Simulation summary

The band of the skeletal bend at S bonded to C and three Mo (mixed with the Mo-S stretch of S bonded to C and three Mo; skeletal bend at Mo bonded to 10 Mo and S; one mode per cell) at the reacting site after the step EtSH → SEt* + H* (EtSH dissociates at a bond to H) on bare Mo(110) surface (1.1 nm² cell) was studied in r2SCAN+rVV10 (remark: such values missed their lab check in r2SCAN+rVV10; the product may have lower forms), where its harmonic vibrational frequency equals 393 1/cm and its harmonic frequency of the deuterated isotopologue (D replacing H) equals 367 1/cm. cleavage of the bond between Al and CH3CH(CH2)CH3 in CpAl(CH3CH(CH2)CH3)2* yielding CpAl(CH3CH(CH2)CH3)* + CH3CH(CH2)CH3* on the Al/Ni-terminated NiAl(110) slab was studied in r2SCAN+rVV10//rev-vdW-DF2 (remark: the same calculation in rev-vdW-DF2 missed its lab check; the saddle has no imaginary mode on a rigid slab), where its transition-state energy relative to the adsorbed reactant equals 0.13 eV and its apparent activation energy relative to the gas-phase reactant equals -1.17 eV. Within transition-state theory on rev-vdW-DF2//r2SCAN+rVV10, the reaction [C5H13O2Si]* + Ru(PhEt)(Et-chd) → [C5H13O2Si]Ru(PhEt)* + Et-chd (Ru(PhEt)(Et-chd) = (1-ethyl-1,4-cyclohexadiene)(ethylbenzene)ruthenium) at a full inhibitor layer of trimethoxy(propyl)silane (bound by Si(nPr)(OMe)3 + H* → SiC5H13O2* + CH4O; 2.8 per nm²) on amorphous SiO$_2$ with 4.1 OH per 100 Å² of surface (1.45 nm² cell, gas at 10 Pa) (remark: not checked against measurements; crowded by its periodic images; from a constrained structure, not a true saddle; one patch of a glass that a learned potential made; the constraint may raise the top; the slab has a lower form; the true top may be higher; with estimated vibrations) is found to have a log10 of the net turnover frequency in s⁻¹ at 150 °C, neglecting competing reactions of -33.3, a log10 of the net turnover frequency in s⁻¹ at 250 °C, neglecting competing reactions of -27.3 and a log10 of the net turnover frequency in s⁻¹ at 350 °C, neglecting competing reactions of -23.3. Within BEEF-vdW on rescaled rev-vdW-DF2 geometries, Br substituting for one Zr atom at a depth of 4.3 Å in Si-terminated ZrSi$_2$(021) (axes c < a < b, Br relaxes off the site) (remark: the same calculation in rev-vdW-DF2 missed its lab check on pure metals; metastable, as a structure with a displaced host atom lies lower) is found to have a Br-for-Zr substitutional energy with μ(Br) = E(HBr, gas) − ½E(H$_2$, gas) and μ(Zr) = E(solid Zr) per atom of 6.40 eV. pyridine adsorbed on Si(100)-(2×1), with one Cl on each dimer atom (coverage 0.85 per nm², intact) was studied in r2SCAN+rVV10, where its net QTAIM charge of the adsorbate equals 0.02 e and its vacuum-level change caused by the adsorbate equals -0.21 eV. the first transition state in the aqueous cleavage of the Si-P bond of SiH2(OH)-PH2 (a cluster model of phosphorus-doped silicon) by F⁻ (3 further explicit waters, etchant at 1 mol/L, associative path; at this point: Si-F forms) was studied in B3LYP-D4/C-PCM, where its Si-P bond distance (bond to the leaving group) equals 2.272 Å, its unsigned wavenumber of the imaginary mode equals 126 1/cm, its Si-F distance (forming bond) equals 2.211 Å and its angle θ between the incipient bond and the bond to the leaving group (LG) equals 82 °. The Al-Si complex formed by replacing two Cu atoms with one Al and one Si in Cu (Fm-3m) (108-site supercell, 2.70 Å apart, on lattice sites 2.53 Å apart, sharing 4 host neighbours) was studied in r²SCAN (remark: this method missed its lab check on indium's pairs in Cu and Ag), where its binding energy E$_b$ (positive values indicate an attractive interaction) equals -0.162 eV. the first transition state in the aqueous cleavage of the Si-C bond of Si(CH2SiH3)F2-CH2SiH3 (a cluster model of SiC or SiCO) by F⁻ (3 further explicit waters, etchant at 1 mol/L, associative path; at this point: Si-F forms) was studied in B3LYP-D4/C-PCM, where its Si-C bond distance (bond to the leaving group) equals 1.849 Å, its unsigned wavenumber of the imaginary mode equals 88 1/cm, its Si-F distance (forming bond) equals 2.487 Å and its angle θ between the incipient bond and the bond to the leaving group (LG) equals 81 °. an isolated pair of neutral Cl and Fe atoms (lowest electronic state found, relative to the separate atoms) was studied in scalar-relativistic MP2 (remark: not checked against measurements; less sure, as one determinant describes the pair poorly), where its energy relative to the separated atoms at R = 1.6 Å equals 0.935 eV and its energy relative to the separated atoms at R = 1.8 Å equals -2.035 eV. Within r2SCAN with HSE06 band edges, W on C's site in 3C-SiC (F-43m) (in the growth that favours it most, with chemical potentials relative to the elements of -0.15 eV for W and -0.2 eV for C) (remark: not checked against measurements) is found to have a formation energy E$_f$ of the defect with charge +2 for a Fermi level at the top of the valence band of 5.81 eV and a formation energy for E$_F$ in the middle of the band gap of 8.03 eV. Within r2SCAN+rVV10, a shorted capacitor of tetragonal (P4mm) BaTiO3 (001) between Ru-ended RuAl(001) electrodes (16 cation planes thick, ending in TiO2 below and BaO above, CsCl-type RuAl strained to fit the film, abrupt single-domain model, polarized away from the top interface, planes counted from the interface that the polarization points away from) (remark: not checked against measurements; the electrode is strained by up to 5.9%) is found to have a layer-resolved density of states at E$_F$ for cation layer 7 of 0.00068 per eV per cation, a layer-resolved density of states at E$_F$ for cation layer 8 of 0.047 per eV per cation, a layer-resolved density of states at E$_F$ for cation layer 9 of 0.00058 per eV per cation, a layer-resolved density of states at E$_F$ for cation layer 10 of 0.041 per eV per cation, a layer-resolved density of states at E$_F$ for cation layer 11 of 0.00056 per eV per cation and a layer-resolved density of states at E$_F$ for cation layer 12 of 0.044 per eV per cation. Within ωB97X-D3(BJ), the gas-phase oxidative addition MoI4 + SiH4 → MoH(SiH3)I4 is found to have a transition-state entropy at 298 K and 1 bar (relative to the separated reactants, singlet path) of -147.1 J/(mol K) and a zero-point contribution to the transition-state enthalpy (relative to the separated reactants, singlet path) of 6.1 kJ/mol.